HSE03 run on (11-20)-oriented Al₃PAs₂ surface in P3m1, slab thickness = 4.0 Å finished: VBM depth below vacuum = 6.12 eV